| Compound | Symmetry | Case | Theory | Remark | Result | observed |
|---|---|---|---|---|---|---|
| orthorhombic Cu3 Mn1 | Cmmm, #65 | -0.75% uniaxial deformation along [010] | GGA-PBEsol | not the ground state | longest distance from Cu to its first shell of neighbours 2.592 Å; mean transverse strain 0.310 % | - |
| Pb3STe2 | I4/mmm | +1.6% biaxial strain in the (001) plane, other dimensions held | HSE03 | - | theoretical band gap 0.74 eV | - |
| monoclinic Al1 Ga5 N6 | Cm, #8 | - | PET-OMAD-S+D3(BJ) (machine-learned potential) | - | lowest optical phonon at the zone centre (negative if imaginary) 132.7 cm⁻¹ | - |
| orthorhombic O8 Ta3 W1 | Immm, #71 | at p = 20 GPa | GGA-PBEsol | - | volume 10.8 Å³/atom | - |
| Li2TaSbO6 | R3 | - | GGA-PBEsol | - | hole mass (harmonic mean over directions) 2.101 m_e; shear modulus (Hill average) 104.8 GPa; Young's modulus (Hill average) 252.7 GPa; elastic constant C11 260.8 GPa; elastic constant C12 49.06 GPa | - |
| tetragonal ordered Sr₀.₅Ca₀.₅ZrO₃ | I4̄2m, #121 | +2% uniaxial deformation along [001] | rigid-ion Morse (force field) | - | volume 13.9 Å³/atom | - |
| L10 NiPt | P4/mmm, #123 | - | GGA-PBEsol | - | net magnetic moment 0.53 μB/atom | NiPt (disordered, Fm-3m): saturation moment per atom = 0.25 μB (disordered, vibrating sample magnetometer) |
| trigonal Al3 As1 P1 Sb1 | P3m1, #156 | - | LDA | - | hole mass (harmonic mean over directions) 0.247 m_e | - |
| orthorhombic ordered Ga₀.₅In₀.₅As₀.₅Sb₀.₅ | Pmm2, #25 | +1% uniaxial deformation along [010] | GGA-PBE | - | longest distance from Ga to its first shell of neighbours 2.689 Å; mean transverse strain -0.245 % | - |
| Ga4AsN3 | P-43m | - | GGA-PBEsol | - | bulk modulus 137 GPa | - |
| rhombohedral ordered CdSe₀.₅Te₀.₅ | R3̄m, #166 | keeping the Sn₂SeTe lattice | GGA-PBE | - | density of states within about 0.2 eV of the Fermi level 0.376 states/eV per atom; mean Fermi velocity 3.678 10⁵ m/s | - |
| cubic BaSi₂ (barium disilicide) | P4₁32, #213 | keeping the SrSi₂ lattice | r²SCAN | - | lowest optical phonon at the zone centre (negative if imaginary) 67.29 cm⁻¹ | - |